formula	system	functional	remark	result
a-InGaZnO (In:Ga:Zn = 2:1:3)	In atom (bonded to 5 O; to 6 O without the defect; 2.25 Å from the defect) at an O vacancy (charge 0; the missing O was bonded to 1 In, 1 Ga and 1 Zn; nearest metals Ga at 1.7 Å, Zn at 1.7 Å, In at 2.2 Å, In at 3.0 Å and Zn at 3.3 Å)	r2SCAN	not checked against measurements; a learned potential made the glass; with the core hole its sign may differ	initial-state In 1s core-level binding energy shift relative to the In average in the defect-free film 0.49 eV; ΔEB(In 1s, initial state) with respect to the same site in the defect-free cell 0.43 eV
an O dangling bond (backed by one Ge) with added H near the interface of GeO2 on Ge(111)	5.3 Å into the amorphous GeO2 from interface 2	HISS	one site in one model; a lower structure may be missing; not checked against measurements	energy of the passivation reaction with respect to free H2 molecules, for a Fermi level at the center of the Ge bandgap (negative values exothermic) -2.47 eV